Calculations on the dissociation of adsorbed H2O into adsorbed OH and H on the Co/Si-terminated CoSi2(110) surface with harmonic transition-state theory on RPBE//rev-vdW-DF2 yield a log10 of the forward rate constant in s⁻¹ (200 °C) of 5.5, a log10 of the forward rate constant in s⁻¹ (300 °C) of 6.6, a log10 of the forward rate constant in s⁻¹ (400 °C) of 7.3, a log10 of the backward rate constant in s⁻¹ (300 °C, per site at unit coverages) of 2.1 and a log10 of the reaction probability per collision from the gas (300 °C) of -7.0. With LAK on r2SCAN geometries, we obtain for an O atom (bonded to 4 Zn; 3.87 Å from the defect) at interstitial H (charge -1; as H on metal; nearest metals Ga at 1.6 Å, Zn at 2.6 Å, Zn at 2.9 Å, Zn at 3.0 Å and Zn at 3.0 Å) in non-crystalline In–Ga–Zn oxide with [In]:[Ga]:[Zn] = 1:1:4 (remark: such values missed their lab check; a learned potential made the glass; usually not the lowest form at this charge) a quadrupole coupling C_Q of ¹⁷O of 3.76 MHz. Calculations on an In atom (bonded to 5 O; 2.73 Å from the defect) at interstitial H (charge +1; as a hydroxyl; nearest metals Zn at 2.5 Å, Zn at 2.6 Å, Ga at 2.7 Å, In at 2.7 Å and In at 2.9 Å) in amorphous In-Ga-Zn oxide (In:Ga:Zn = 2:2:1) with HSE06 on r2SCAN geometries (remark: such values missed their lab check, which had only other elements; a learned potential made the glass) yield a quadrupole coupling C_Q of ¹¹⁵In of 233 MHz. Calculations on an antipolar o-Hf0.5Zr0.5O2 (211) film (Pbca, freestanding, 5 cation layers thick) (indexed with a = 10.0 Å, b = 5.2 Å, c = 5.1 Å, alternating Hf/Zr layers, no adsorbates) with r2SCAN+rVV10 (remark: not checked against measurements) yield a mean bond length of O bound to 2 cations (at the face with the higher vacuum level) of 1.99 Å, a mean Bader charge of O bound to 2 cations (at the face with the higher vacuum level) of -1.25 e, a mean bond length of O bound to 3 cations (at the face with the higher vacuum level) of 2.16 Å, a mean Bader charge of O bound to 3 cations (at the face with the higher vacuum level) of -1.34 e, a mean bond length of O bound to 4 cations (at the face with the higher vacuum level) of 2.18 Å and a mean Bader charge of O bound to 4 cations (at the face with the higher vacuum level) of -1.34 e. Calculations on an In atom (bonded to 4 O at 2.01 to 2.07 Å) in a-InGaZnO4 at a low density of 4.75 g/cm³ (defect-free quenched configuration #2) with HSE06 on r2SCAN geometries (remark: such values missed their lab check, which had only other elements; a learned potential made the glass) yield a quadrupole coupling C_Q of ¹¹⁵In of 274 MHz. With r2SCAN+rVV10, we obtain for the reaction O-SiH2(NHtBu)* + NH3 → O-SiH2(NH2)* + tBuNH2 (co-reactant's ligand exchange; following O-H* + SiH2(NHtBu)2 → O-SiH2(NHtBu)* + tBuNH2; the grafted Si is bonded to one O of the surface) on hydroxylated α-cristobalite SiO2(101) with 4.9 single silanols per nm² (surface cell area 1.63 nm²) (remark: this method missed its lab check on barriers; a higher saddle may lie on the way; a lower path may exist) an activation barrier (from the adsorbed state) of 0.86 eV, a transition-state energy (relative to the separated reactants) of 0.17 eV and an overall barrier (largest rise from any state to a later one, desorption included) of 1.10 eV. Calculations on CsCl-type LiTl (r²SCAN geometry) with PBEsol + Boltzmann transport with a constant mean free path (remark: the same calculation in r2SCAN missed its lab check) yield an apparent carrier density from the size of the mean Hall coefficient at 295 K of 44.9 ×10²² cm⁻³ and a Hall mobility at 295 K per nm of mean free path of 0.162 cm²/(V s). With r2SCAN+rVV10, we obtain for the etch step PF3(g) → F (on 1 Ga) + PF2 (on 1 Ga and 1 N) (PF3 breaking its P-F bond) on GaN(10-10) (clean surface) (0.99 nm² supercell) (remark: not checked against measurements; the path starts from an adduct; the saddle covers only a later part of the step; the saddle covers only part of the step) a reverse barrier of 1.43 eV. With DFT-r2SCAN, we obtain for H at the Σ19 (116)[1-10] symmetric tilt grain boundary in bcc Mo (most stable interstitial site, one solute atom per 0.61 nm²) (remark: this method missed its lab check) a segregation energy from an interstitial site in bulk Mo (negative if bound) of -0.98 eV. With B3LYP-D4/C-PCM, we obtain for the fourth intermediate in the aqueous cleavage of the Si-N bond of Si(NH2)F2-N(SiH3)2 (a cluster model of silicon nitride) by water (helped by H3PO4) (3 further explicit waters, etchant at 1 mol/L, associative path; at this point: adduct) a Si-N distance (bond to the leaving group) of 1.729 Å, a Si-O distance (new bond) of 1.680 Å and an angle between the new bond and the bond to the leaving group of 126 degrees. Calculations on W(CO)6 adsorbed at the bare (101) facet of anatase-phase TiO2 (molecularly adsorbed at 0.86 per nm²) with r2SCAN+rVV10 yield a net Bader charge on the adsorbate of 0.01 e and a vacuum level shift on adsorption of -0.62 eV. With r2SCAN+rVV10, we obtain for the reaction N-Zr(C5H5)(NMe2)2* + NH3 → N-Zr(C5H5)(NH2)(NMe2)* + HNMe2 (co-reactant's ligand exchange; following N-H* + ZrCp(NMe2)3 → N-Zr(C5H5)(NMe2)2* + HNMe2; the grafted Zr is bonded to one NH of the surface) on β-Si3N4(0001) surface with 6.0 NH2/nm² and 6.0 NH/nm² (surface cell area 1.50 nm²) a Bader charge of the reacting Zr atom at the transition state of 2.36 e and a Bader charge of the reacting H atom at the transition state of 0.49 e. With DFT-PBEsol, we obtain for interstitial fluorine in a monoclinic HfO2(001) stack between Ti3AlC(001) electrodes (separation of 2.0 Å from the electrode's top atomic plane facing interface 1, areal concentration 7.5×10¹³ cm⁻²) (remark: one site in one model; not checked against measurements) a formation energy at the electrode's Fermi level (against F2 molecules) of -4.80 eV. Calculations on the reaction HfCp(NMe2)3 → Hf(C5H5)(NMe2)2* + NMe2* (HfCp(NMe2)3 = (cyclopentadienyl)tris(dimethylamido)hafnium) at a full inhibitor layer of butanethiol (bound by BuSH → C4H9* + S* + ½ H2; 2.7 per nm²) on bare tungsten(110) (1.48 nm² surface unit cell) with rev-vdW-DF2//r2SCAN+rVV10 (remark: not checked against measurements; an unconfirmed saddle; the inhibitors move aside, over an unknown barrier) yield a transition-state energy (relative to the separated reactants) of 1.39 eV, an activation barrier (from the adsorbed state) of 2.20 eV and a shift of the transition-state energy by the inhibitor (inhibited less uninhibited surface, each at its best site) of 3.77 eV. Calculations on gaseous TeHCl (name: chlorohydridotellurium) with ωB97X-D3(BJ) yield a Hirshfeld charge on the Te atom of 0.14 e, a Hirshfeld charge on the H atom of 0.01 e and a Hirshfeld charge on the Cl atom of -0.15 e. Calculations on SiN(CH3)2 on δ-Ni2Si(100), Ni-terminated, in the b < a < c axis setting with rev-vdW-DF2 (remark: this method missed its lab check) yield a formation energy (against CH4(g), NH3(g), SiH4(g) and H2(g)) of 0.20 eV. With ωB97M-V//ωB97X-D3(BJ), we obtain for the gas-phase dissociative ionization e⁻ + ZnMe(dmae) → ZnMe + dmae⁺ (rearranged) + 2 e⁻ (dmae: 2-dimethylaminoethoxo) (remark: not checked against measurements) a thermochemical threshold energy at 0 K of 9.04 eV. Calculations on the aqueous cleavage of the In-O bond of [In(OH)3-OSi(OH)3]⁻ (a cluster model of a silicate of In) by HF2⁻ (3 further explicit waters, etchant at 1 mol/L, a path on which the metal first binds the new group) with ωB97M-V/SMD//B3LYP-D4 (remark: this method missed its lab check; continuum solvation is poor at so high a charge; the metal has fewer neighbors than in many solids, so may react far more easily than its film; the metal may hold too few waters; ωB97M-V's barriers on metals are below measured ones; forms with a further bridge, which can be much lower, were left out) yield a Gibbs energy barrier at 25 °C (largest rise from the reactants or any minimum reached first) of 26.5 kJ/mol and a log10 of the Eyring rate per bond in s⁻¹ (25 °C, 1 mol/L of etchant) of 8.1. Calculations on the perovskite modification of CaTiO3 ((110) film at +2% biaxial strain, space group Pna21, pseudocubic axes a ≤ b) with r2SCAN+rVV10 (remark: not checked against measurements; the cell is polar, so this may be a frozen ferroelectric's response) yield an ionic polarization from formal charges of 14.3 μC/cm². Calculations on an isolated Cd⁰–La⁰ atom pair (lowest state identified, atoms colliding head-on, vs. initial relative kinetic energy) with scalar-relativistic MP2 (remark: not checked against measurements) yield a distance of closest approach (at 3000 eV) of 0.530 Å. With DFT-r2SCAN, we obtain for the Co_i defect in C2SiTi3 (space group P6_3/mmc, #194) a Bader charge of Co of -1.01 e, a magnetic moment of Co of 0.85 μB, a relaxation volume of 8.2 Å³, a shortest Co-Si distance of 2.17 Å and a shortest Co-Ti distance of 2.46 Å. With HSE06 ΔSCF on r2SCAN geometries, we obtain for an O atom (of a hydroxyl; neighbours Zn at 2.01 Å (which has 4 O), In at 2.29 Å (6 O), In at 2.40 Å (5 O); H at 0.993 Å; 0.99 Å from the defect) at interstitial H (charge +1; as a hydroxyl; nearest metals Zn at 2.3 Å, Zn at 2.3 Å, In at 2.6 Å, Ga at 2.8 Å and In at 3.0 Å) in amorphous In-Ga-Zn oxide (In:Ga:Zn = 2:1:1) (remark: a learned potential made the glass; without the cell's charged background, about 0.2 eV higher per unit of positive charge) a core-level O 1s binding-energy shift (relative to its element's mean in the defect-free film) of 1.76 eV. Calculations on the reaction H(surface) + HF(g) → F(surface) + H2(g) on H-terminated Si(110) (one H per top Si atom) with 4.8 H per nm² replaced by F (surface unit cell of 1.25 nm²) with HSE06//r2SCAN+rVV10 (remark: r2SCAN+rVV10 missed its lab check on metals) yield a mean reaction energy (from zero up to this coverage) of -0.80 eV and a mean reaction energy (from 2.4 per nm² up to this coverage) of -0.79 eV. With HSE06 on r2SCAN geometries, we obtain for a hydroxyl's H at an O vacancy holding two H (charge +2) in In-Zn-O in the amorphous phase (In:Zn at. ratio 1:1) (remark: such values missed their lab check, which had only other elements; a learned potential made the glass; some sites aren't minima in HSE06) a size of the quadrupole coupling C_Q of ²H (mean over 4 sites) of 0.225 MHz, a size of the quadrupole coupling C_Q of ²H (lowest of 4 sites) of 0.166 MHz, a size of the quadrupole coupling C_Q of ²H (highest of 4 sites) of 0.265 MHz and a scatter (1σ) of the size of the quadrupole coupling C_Q of ²H (over 4 sites) of 0.043 MHz.